A random alloy of Zr0.741Te0.259Se2 in P-3m1 was studied in r2SCAN+rVV10, where its volume equals 26.3 Å³ per atom.

Within r2SCAN+U+rVV10, CsMoH₂Br₈ in P1̄ is found to have a volume of 28.4 Å³ per atom.

Within r2SCAN, a random alloy of AgAl₀.₆₃₃Ga₀.₃₆₇O₂ in R3̄m is found to have a volume of 11.4 Å³ per atom.

BaV8O21 in P-1 was studied in r2SCAN, where its volume equals 13.3 Å³ per atom.

Within r2SCAN+rVV10, a random alloy of WS1.273Te0.727 in R3m is found to have a volume of 21.6 Å³ per atom.

Within r2SCAN, a random alloy of Sr0.486Ba0.514O2 in I4/mmm is found to have a volume of 15.5 Å³ per atom.

Within r2SCAN+rVV10, Ba₂Rh in P6₃mc is found to have a volume of 41.0 Å³ per atom.

GaV₂O₅ in P1̄ was studied in r2SCAN, where its volume equals 10.2 Å³ per atom.